DFT results

We ran HISS on Al_In near the a-HfO2/a-In3GaZn2O8 interface (d_int = 1.5 Å (in a-In3GaZn2O8, from interface #1)) (remark: one site in one model; a metastable level in HSE06; the same calculation in HSE06 missed its lab check) and found that its defect level (+1/0) above EV of a-In3GaZn2O8 is 1.02 eV.
When Al on In's site with added H near the interface of amorphous Al2O3 on amorphous In3GaZn2O8 (2.3 Å into the amorphous In3GaZn2O8 from interface 1) is calculated with TASK (remark: one site in one model; a metastable level in HSE06; the glass itself may hold the carrier; the same calculation in HSE06 missed its lab check), the defect level (0/-1) above EV of a-In3GaZn2O8 is 1.83 eV.